At the vdW-DF-C09 level, a (10-10) thin film of zirconium nitride (about 8 Å thick) shows a N(E) within ~0.2 eV of EF of 0.360 states/eV per atom.
At the PW91 level, CdCu2Zr [Fm-3m] shows a N(E) within ~0.2 eV of EF of 0.350 states/eV per atom and a Fermi velocity averaged over the Fermi surface of 5.310 10⁵ m/s.
According to LDA, D022 zirconium trialuminide(100) surface (5.9 Å film) has a N(E) within ~0.2 eV of EF of 0.658 states/eV per atom.
According to LDA, a sheet of Fe2AsI [P4mm] (4 layers) has a N(E) within ~0.2 eV of EF of 0.562 states/eV per atom, a near-EF spin polarization of 4.37 % and a largest atomic spin magnetic moment of 2.591 μ_B.
According to PBEsol, TiHfSi2(110) surface [Pmc21] (9.0 Å film) has a N(E) within ~0.2 eV of EF of 0.750 states/eV per atom.
According to PBE, MnVP2 [Pmn21] has a N(E) within ~0.2 eV of EF of 0.730 states/eV per atom.
At the PBE level, NbTaTiC3(010) surface [Imm2] (4.4 Å film) shows a N(E) within ~0.2 eV of EF of 0.437 states/eV per atom.
At the r2SCAN level, NiPtMo(100) surface [Imm2] (5.4 Å film) shows a N(E) within ~0.2 eV of EF of 0.692 states/eV per atom.
According to r2SCAN, the (110) surface of TiTaGe2Si2 [F222] (8.5 Å film) has a N(E) within ~0.2 eV of EF of 0.563 states/eV per atom.
At the WC level, hafnium monosilicide(10-10) surface [P63/mmc] (15.9 Å film) shows a N(E) within ~0.2 eV of EF of 0.272 states/eV per atom.
At the PBE+D3(BJ) level, BiMg [P-6m2] shows a N(E) within ~0.2 eV of EF of 0.522 states/eV per atom.
According to PBE, CuNb(11-20) surface [P63/mmc] (8.0 Å film) has a N(E) within ~0.2 eV of EF of 0.751 states/eV per atom.
According to vdW-DF, a (0001) thin film of ruthenium (about 8 Å thick, with Fe for the outermost Ru) has a N(E) within ~0.2 eV of EF of 1.348 states/eV per atom, a near-EF spin polarization of -41.44 % and a largest atomic spin magnetic moment of 2.540 μ_B.
At the LDA level, a 2D slab of Pt2Se3Te [P3m1] (3 layers) shows a N(E) within ~0.2 eV of EF of 0.290 states/eV per atom.
According to r2SCAN, NiPdSi2(001) surface [P21/m] (5.9 Å film) has a N(E) within ~0.2 eV of EF of 0.502 states/eV per atom.
At the PBEsol level, Pd4Co3(100) surface [C2/m] (10.5 Å film) shows a N(E) within ~0.2 eV of EF of 1.153 states/eV per atom, a near-EF spin polarization of -76.77 % and a largest atomic spin magnetic moment of 1.977 μ_B.
At the PBE level, a (110) film of FeAl (about 8 Å thick, with Ti for the outermost Al) (remark: doubtful) shows a N(E) within ~0.2 eV of EF of 1.075 states/eV per atom.
According to PBEsol, Ge5SiC2 [P3m1] has a N(E) within ~0.2 eV of EF of 0.133 states/eV per atom.
At the PBEsol level, the (10-11) surface of OsPt4 [R-3m] (7.1 Å film) shows a N(E) within ~0.2 eV of EF of 1.329 states/eV per atom.
According to PBEsol, TiHfGeSi3(100) surface [C2] (4.3 Å film) has a N(E) within ~0.2 eV of EF of 0.570 states/eV per atom.
At the LDA level, the (11-20) surface of layered LiTiO2 [R-3m] (4.3 Å film) shows a N(E) within ~0.2 eV of EF of 0.180 states/eV per atom.
At the PBEsol level, NiPtGeSi(010) surface [Pmc21] (17.6 Å film) shows a N(E) within ~0.2 eV of EF of 0.435 states/eV per atom.
At the BLYP level, VTiO4 [Cmmm] shows a N(E) within ~0.2 eV of EF of 0.468 states/eV per atom, a near-EF spin polarization of 99.42 % and a largest atomic spin magnetic moment of 0.921 μ_B.
At the r2SCAN level, the (010) surface of TiMo [Cmmm] (6.9 Å film) shows a N(E) within ~0.2 eV of EF of 1.174 states/eV per atom.